Simulation summary

Compound	Symmetry	System	Theory	Remark	Result
Mg3Pt2Sn2	P6_3/mmc, hexagonal	silver-on-magnesium substitution (Ag_{Mg}) (11-fold site), site fraction 1/18	hybrid DFT (HSE06)	doubtful: it includes the strain energy of another functional's geometry	substitution energy 0.4 eV
Pt2Sn3	P6_3/mmc, hexagonal	ruthenium-on-tin substitution (Ru_{Sn}) (10-fold site), doped with 5.56% ruthenium	DFT (r2SCAN)	-	a-axis lattice constant 4.331 Å; unit cell dimension c 13.12 Å; average distance from the dopant site to its 10 nearest neighbors 2.973 Å; atomic volume change ΔΩ/Ω0 -1.343 %